r2SCAN+U gives inverse spinel MgGa2O4 (space group Imma) a volume per atom of 10.1 A^3/atom. DFT (r2SCAN) gives TiFe14Si (space group Cmmm) a shear modulus G of 75 GPa and a Young modulus of 195 GPa. DFT (r2SCAN) gives Ca2Pd6As3 (space group P-62m) a volume per atom of 18.5 A^3/atom. DFT (r2SCAN) gives the (111) surface of ZrNbRh6 (space group Fm-3m) a surface energy per unit area of 2.42 J m⁻². DFT (r2SCAN) gives LaPtAg (space group Cmcm) a shear modulus G of 24 GPa and a Young modulus of 66 GPa. isotropic Eliashberg theory in r2SCAN predicts that CaSmAl4 (space group F-43m) has an isotropic Migdal–Eliashberg critical temperature of 0.4 K. DFT (r2SCAN) predicts that Ru3Os (space group P63/mmc) has a total magnetic moment per atom of 0.00 μB per atom. Boltzmann equation in PBEsol predicts that mullite-type Bi2Al4O9 (temperature: 300) has a mean κL at 300 K (BTE, PBEsol) of 5.79 W/(m K), a PBEsol Boltzmann-transport lattice thermal conductivity κl along the lowest-κ direction at 300 K of 4.54 W/(m K), a max/min anisotropy ratio of κ_lat at 300 K from Boltzmann transport calculations using the PBEsol functional of 1.47, a PBEsol-BTE average phonon linewidth normalized by frequency at 300 K of 1.55 % and a relative contribution of phonon coherences to the lattice thermal conductivity at 300 K (BTE, PBEsol) of 8.60 %.